Simulation summary

Within r2SCAN meta-GGA, a Ti2In5(1 1 0) slab in P4/mbm, tetragonal (terminated by 2 In (out of TiIn2) over Ti (out of TiIn2) and 2 In) is found to have a half the trace of the surface stress tensor (tensile positive) of 1.9 N/m. Within r2SCAN meta-GGA, a Mg13Co(1 1 0) slab in C2/m, monoclinic (terminated by Mg over Mg, Mg and 2 Mg) is found to have a half the trace of the surface stress tensor (tensile positive) of 0.9 N/m. Within r2SCAN meta-GGA, the (20-1) surface of Bi2O2(SO4) in C2/c (ending in O over 2 O, from the bulk band edges) is found to have an EA of 3.37 eV. Within r2SCAN meta-GGA, the (001) surface of Sr3B2S6 in C2/c (ending in S over Sr, from the bulk band edges) is found to have an EA of 2.27 eV. Within HSE06 hybrid DFT, a Sr2GdRuO6(0 0 1) slab in P21/c, monoclinic (terminated by O over 2 Sr, from the bulk band edges) is found to have an ionization energy of 4.61 eV. a ScRh3C(1 1 0) slab in Pm-3m, cubic (terminated by a half layer of Rh over ScRhC) was studied in r2SCAN meta-GGA, where its half the trace of the surface stress tensor (tensile positive) equals 2.1 N/m. a Zn4B6O12Te(1 0 0) slab in I-43m, cubic (terminated by a half layer of B over 2 Zn) was studied in r2SCAN meta-GGA, where its change in distance of the outermost B atoms from the slab midplane on relaxation equals 0.48 angstrom. Within HSE06 hybrid DFT, the (100) surface of zinc-blende InP in F-43m (ending in half a plane of In over P, from the bulk band edges) is found to have an EA of 3.68 eV. Experimentally, it has an electron affinity of 4.3 eV ((100) face, cleaned and annealed surface, UV photoemission). The (010) surface of ScAu3 in Pmmn (ending in half a plane of ScAu over 2 Au) was studied in r2SCAN meta-GGA, where its work function φ equals 3.81 eV. Si on P's site in Ag3Sn2Ge3P6 in I-43m was studied in r²SCAN with HSE06 band edges, where its acceptor ionization energy (0/1-) equals 0.02 eV and its (0/1-) thermodynamic transition level below the conduction band edge equals 0.48 eV. Within r2SCAN meta-GGA, the (0 1 -1) face of lithium rhenate(VII) in P-1, triclinic (terminated by O over 2 O) is found to have a surface energy of 0.14 J/m^2. vulcanite cupric telluride in Pmmn, orthorhombic was studied in r²SCAN+rVV10, where its Fermi-level density of states g(E_F) in the presence of SOC equals 0.35 per eV per atom.